Simulation summary

Within r2SCAN+rVV10, hexagonal potassium mercury phosphide KHgP in P6_3/mmc is found to have an E_form of -0.4 eV atom⁻¹.